Calculated properties

According to HSE06, As substituting for Se (site 2 of 4) in MgCd5Se6 in R3 (1 in 12) (remark: doubtful: it includes the strain energy of another functional's geometry) has a substitution energy of 2.53 eV.
At the PBEsol level, a neutral Fe vacancy (site 3 of 6) in MnFe14Ge in Cmmm (32-atom cell, from the pure elements) shows a formation energy E_f of 1.40 eV.
According to SCAN+rVV10, a neutral Pd interstitial in Ba8Pd3Cu in R-3m (24-atom cell) has a density of states within about 0.4 eV of the Fermi energy of 0.652 states/eV per atom.
At the HISS level, monoclinic Zn₂SSe in Cm shows a calculated maximum gap around the Fermi energy of 3.019 eV and a calculated HOMO-LUMO energy gap ΔEHL of 3.019 eV.
At the PBEsol level, a (110) slab of tetragonal Al₃Rh₂Ti in P4/mmm (t_film = 6.2 Å) shows a density of states within about 0.2 eV of the Fermi energy of 0.797 states/eV per atom.
At the r2SCAN level, a film with its surfaces parallel to the (101) planes of AuPt₄ (t_film ≈ 10 Å, surface ∥ parent {531}_cubic, outermost Pt → Pd) shows a work function Φ of 4.83 eV.
According to HSE06, a neutral vacant S site (3-fold site) in rhombohedral Hf₄CaS₈ in R3̄m (26-atom cell, chemical potentials of the pure elements) (remark: doubtful: it includes the strain energy of another functional's geometry) has a formation energy E_f of 4.35 eV.
According to HSEsol, a (110) slab of tetragonal ZnGeN₂ in I4̄2d (t_film = 6.4 Å) has a calculated lowest direct band-gap energy E_dir of 2.826 eV. Experiment gives bulk ZnGeN2 (orthorhombic, Pna21) a band gap of 3.3 eV.
According to PET-OMat-S (machine-learned potential), WSiC2 in R3m has a ΔEf of 0.27 eV atom⁻¹.
According to r2SCAN+SOC, the (11-20) surface of Sc2InS in R3m (5.3 Å film) has a density of states within about 0.2 eV of the Fermi energy of 0.751 states/eV per atom.
At the HSE06 level, a (001) slab of monoclinic AgBO₂ in C2/c (t_film = 5.7 Å) shows a CBM depth below vacuum of 3.44 eV.
At the LDA level, Zn substituting for Al (site 4 of 4) in Mo3Al8 in C2/m (1 in 24) shows a density of states within about 0.4 eV of the Fermi energy of 0.311 states/eV per atom.
At the PBEsol level, Ti3Pd2PtGe2Si in Amm2 shows an excess enthalpy over a mechanical mixture of P6̄2m Ti₃Pd₃Ge₂Si and P6̄2m Ti₃Pt₃Ge₂Si of -5.147 meV per atom.
According to r2SCAN+rVV10, a (110) slab of orthorhombic FeZr₃N in Cmcm (t_film = 9.3 Å) has a surface energy per unit area of 2.33 J/m^2.
At the r2SCAN level, Mg substituting for W in scheelite-type BaWO4 in I41/a (12.5% Mg) shows a total spin moment ms of the cell of 4 μB and a maximum local spin moment of 0.834 μB.
According to HSE06, a substitutional Se impurity at the Te site in rhombohedral Sc₂AsTe in R3̄m (1 out of 7) (remark: doubtful: it includes the strain energy of another functional's geometry) has a substitution energy of -0.75 eV.
According to PBEsol, a (110) slab of tetragonal ZnHgTe₂ in I4̄2d (t_film = 11.1 Å) has a CBM depth below vacuum of 4.03 eV.
At the r2SCAN level, Sb substituting for Se (next to 1 Cu and 2 In) in CuIn4AlSe8 in P-42m (1 in 16) shows a calculated HOMO-LUMO energy gap ΔEHL of 0.000 eV.
At the PET-OMAD-S (machine-learned potential) level, a (101) slab of tetragonal AuIr₂Si₂ in I4/mmm (t_film = 6.9 Å) shows a surface energy per unit area of 2.04 J/m^2.
According to WC, ScCo2Ga3 in Cmcm has an atomic volume of 14.5 Å³/atom.
At the r2SCAN level, cubic LaPo in Fm3̄m shows a bulk modulus K of 51 GPa.
At the r2SCAN+D3(BJ) level, a substitutional Ir impurity at the Nb site (site 2 of 2) in hexagonal NbSe₂ in P6₃/mmc (1 out of 12) shows an a-axis lattice constant of 3.453 Å, a c-axis lattice parameter of 25.10 Å, a doped-site bond distance d_avg, averaged over the 6 nearest neighbours of 2.545 Å and a lattice volume change on a per-atom basis of -0.556 %.
According to r2SCAN, SrCa2Te3 in P-3m1 has a ΔEf of -1.96 eV atom⁻¹.
At the LDA level, the (101) surface of VPt in P4/mmm (19.8 Å film) shows a work function Φ of 5.12 eV.
According to r2SCANh, monoclinic Mn₂LiNa₃Br₄Cl₄ in Pm has a calculated band gap Eg of 4.46 eV.
At the HSE06 level, a (100) slab of orthorhombic ZnMgSe₂ in Pmn2₁ (t_film = 6.1 Å) shows a surface energy per unit area of 0.45 J/m^2.
At the r2SCAN level, a substitutional Y impurity at the Ca site in tetragonal WCaO₄ in I4₁/a (dopant: Y, 25%) shows an a-axis lattice constant of 5.237 Å, a c-axis lattice parameter of 11.26 Å, a doped-site bond distance d_avg, averaged over the 8 nearest neighbours of 2.366 Å and a lattice volume change on a per-atom basis of -1.710 %.
At the HISS level, a substitutional vanadium impurity at the Nb site in 2H-NbS₂ (1 out of 8) (remark: doubtful) shows a total spin moment ms of the cell of 0.043 μB.
At the r2SCAN level, a (311) slab of L12 Ni₃Ge (t_film = 6.4 Å) shows a surface energy per unit area of 2.23 J/m^2.
At the SevenNet-0 (machine-learned potential) level, a free-standing 2D crystal of tetragonal Bi₂Eu₃S₄F₄ in I4/mmm (1-layer) (remark: doubtful: it includes the strain energy of another functional's geometry) shows a ΔEf of -2.23 eV atom⁻¹.
According to r2SCAN+rVV10, the (001) surface of W2Mo8Cr in C2/m (13.4 Å film) has a work function Φ of 3.93 eV.
At the SCAN+rVV10 level, tetragonal AlIr₂W in P4/mmm shows a density of states within about 0.2 eV of the Fermi energy of 0.199 states/eV per atom and a mean Fermi speed of 9.488 10⁵ m/s.